La$_{4}$Sb$_{3}$S (P2/c); r2SCAN+rVV10; minimum La–S interatomic distance: 3.10 angstrom; minimum La–Sb interatomic distance: 3.17 angstrom
CsTlTiBr$_{6}$ (cesium thallium titanium bromide) (P312); r2SCAN+rVV10; minimum Ti–Br interatomic distance: 2.52 angstrom; minimum Tl–Br interatomic distance: 3.23 angstrom; minimum Cs–Br interatomic distance: 3.53 angstrom
PtCrHfO$_{6}$ (platinum chromium hafnium oxide) (P4$_{2}$nm); r²SCAN; minimum Cr–O interatomic distance: 1.91 angstrom; minimum Pt–O interatomic distance: 1.99 angstrom; minimum Hf–O interatomic distance: 2.05 angstrom
Hf$_{2}$Zr$_{2}$Ni$_{2}$In$_{5}$ intermetallic (P2/m); r²SCAN; d$_{NN}$(Ni–Ni): 2.48 angstrom; minimum Hf–Ni interatomic distance: 2.60 angstrom; minimum Zr–Ni interatomic distance: 2.66 angstrom; minimum Ni–In interatomic distance: 2.76 angstrom; d$_{NN}$(In–In): 2.95 angstrom
Y$_{4}$PdZn$_{2}$Al intermetallic (R$\bar{3}$m); r²SCAN; minimum Y–Pd interatomic distance: 2.99 angstrom; minimum Y–Zn interatomic distance: 3.02 angstrom; minimum Y–Al interatomic distance: 3.11 angstrom
Sc2Fe6Ge3 (P-62m); r²SCAN; d$_{NN}$(Fe–Fe): 2.35 angstrom; minimum Fe–Ge interatomic distance: 2.42 angstrom; minimum Sc–Ge interatomic distance: 2.88 angstrom
NpLaO$_{2}$Te (Cmcm); r²SCAN; minimum Np–O interatomic distance: 2.33 angstrom; minimum La–O interatomic distance: 2.41 angstrom; minimum La–Te interatomic distance: 3.49 angstrom
TiP$_{4}$O$_{12}$ (C2/c); r²SCAN; minimum P–O interatomic distance: 1.44 angstrom; minimum Ti–O interatomic distance: 1.92 angstrom
MgAm$_{6}$WO$_{12}$ (magnesium americium tungsten oxide) (R$\bar{3}$); r2SCAN+U; minimum W–O interatomic distance: 2.01 angstrom; minimum Mg–O interatomic distance: 2.12 angstrom; minimum Am–O interatomic distance: 2.30 angstrom
Ca$_{2}$TaWN$_{5}$ (calcium tantalum tungsten nitride) (Cmc2$_{1}$); r²SCAN; minimum W–N interatomic distance: 1.80 angstrom; minimum Ta–N interatomic distance: 1.88 angstrom; minimum Ca–N interatomic distance: 2.39 angstrom
HfRhP (hafnium rhodium phosphide) (Pnma); r²SCAN; minimum Rh–P interatomic distance: 2.42 angstrom; minimum Hf–P interatomic distance: 2.67 angstrom
C$_{12}$H$_{8}$CuMo$_{3}$N$_{4}$O$_{11}$ (P$\bar{1}$); r2SCAN+rVV10; minimum C–H interatomic distance: 1.08 angstrom; minimum C–N interatomic distance: 1.30 angstrom; minimum C–O interatomic distance: 1.36 angstrom; d$_{NN}$(C–C): 1.38 angstrom; minimum Mo–O interatomic distance: 1.69 angstrom; minimum Cu–O interatomic distance: 1.95 angstrom
brianite (Na$_{2}$CaMgP$_{2}$O$_{8}$); r²SCAN; minimum P–O interatomic distance: 1.52 angstrom; minimum Mg–O interatomic distance: 2.02 angstrom; minimum Na–O interatomic distance: 2.25 angstrom; minimum Ca–O interatomic distance: 2.35 angstrom
Zr8RhPd3 (P4/mmm); r²SCAN; minimum Zr–Rh interatomic distance: 2.85 angstrom; minimum Zr–Pd interatomic distance: 2.90 angstrom
SrFeOsO6 (P312); r2SCAN+U; minimum Os–O interatomic distance: 1.88 angstrom; minimum Fe–O interatomic distance: 2.00 angstrom; minimum Sr–O interatomic distance: 2.54 angstrom
CdCaP$_{2}$O$_{7}$ (P$\bar{1}$); r²SCAN; minimum P–O interatomic distance: 1.50 angstrom; minimum Cd–O interatomic distance: 2.27 angstrom; minimum Ca–O interatomic distance: 2.35 angstrom